Compound & Space group & Method & Result \\
\hline
Ag6MnCl12 & R-3 & DFT-HSE06 & calculated band gap in one spin channel 4.54 eV \\
orthorhombic BaCuMg$_2$S$_4$ & Cmcm & DFT-r2SCAN & Ba 5p orbital occupancy per atom 6.0; normalized first moment of the occupied Ba 5p projected density of states about E$_F$ -12.21 eV; Cu 3d orbital occupancy per atom 9.6; normalized first moment of the occupied Cu 3d projected density of states about E$_F$ -2.43 eV; S 3p orbital occupancy per atom 5.3; normalized first moment of the occupied S 3p projected density of states about E$_F$ -2.28 eV \\
monoclinic SrCaNi & P2$_1$/m & r2SCAN+rVV10 & DOS at E$_F$ 0.70 per eV per atom \\
orthorhombic HoPdSn & Pnma & DFT-r2SCAN & worst-axis resistivity scaling figure of merit ρ$_0$ × λ 26.4 ×10⁻¹⁶ Ω m² \\
tetragonal YCuSi & I4$_1$md & DFT-r2SCAN & DOS at E$_F$ 0.58 per eV per atom \\
trigonal KSrMoF$_6$ & P-31c & r2SCAN+U & Mo–F nearest-neighbor distance 2.07 Å; Sr–F nearest-neighbor distance 2.43 Å; K–F nearest-neighbor distance 2.64 Å \\
trigonal CaMgAg$_2$Ga$_2$ & P-3m1 & DFT-r2SCAN & Mg NQCC (absolute value) 2.60 MHz; highest zero-field quadrupole resonance frequency of the Mg nuclei 0.781 MHz; electric field gradient V$_{zz}$ at Ag 5.50 ×10²¹ V/m²; Ag quadrupolar asymmetry parameter η$_Q$ 0.00; electric field gradient V$_{zz}$ at Ga 7.53 ×10²¹ V/m²; Ga quadrupolar asymmetry parameter η$_Q$ 0.00 \\
orthorhombic Y$_4$NpP$_5$ & Immm & DFT-r2SCAN & absolute value of the spin moment μ$_S$ at the Np site (SOC included) 3.28 μ_B \\